DFT results

hybrid DFT (HSE06) predicts that Al_N in wurtzite AlN [P6_3mc, #186] (+1 charge state, S = 3/2, near-C3v symmetry) (remark: such values missed their lab check; not corrected for spin contamination; values under 150 MHz may be the supercell's) has a ZFS parameter D (spin-spin only) of -126 MHz and a spin-spin ZFS parameter abs(ESS) of 0.00 MHz.

hybrid DFT (HSE06) gives C_O in rock-salt MgO (charge +2, spin 1, about C2v symmetry) (remark: such values missed their lab check; this charge is never the stable one; not corrected for spin contamination; values under 150 MHz may be the supercell's) a ZFS parameter D (spin-spin only) of 22081 MHz and a spin-spin ZFS parameter abs(ESS) of 63 MHz.

hybrid DFT (HSE06) predicts that the F_i-V_Si complex in diamond cubic Si [Fd-3m, #227] (q = -1, S = 1, approx. C3v) (remark: such values missed their lab check; not corrected for spin contamination) has a ZFS parameter D (spin-spin only) of 764 MHz and a spin-spin ZFS parameter abs(ESS) of 0.00 MHz.

r²SCAN on HSE06 geometries predicts that the V_P-V_Ga complex in 3C-GaP (net charge +2, S = 1 spin state, roughly Cs-symmetric) (remark: such values missed their lab check; not corrected for spin contamination; values under 150 MHz may be the supercell's) has a ZFS parameter D (spin-spin only) of 781 MHz and a spin-spin ZFS parameter abs(ESS) of 102 MHz.